Simulation summary

## NdAsSe [P2_1/m]
r2SCAN+rVV10 results
G: 45 GPa
elastic modulus (E): 112 GPa

## LaMgSb2 [Pbcm], (1 0 0) surface
r2SCAN+rVV10 results
E_vac − EF: 4.33 eV

## Cr9O14 [R32]
r2SCAN+U results
computed band gap Eg: 1.49 eV

## La4BiPdSe3 [R3m]
r2SCAN+rVV10 results
spectral bandwidth of optical hyperbolicity: 0.00 eV
C*ab: 3
L* value: 57
redness (a*): -2
CIE b*: -1
lowest plasma energy ħω_p over all polarisations: 3.58 eV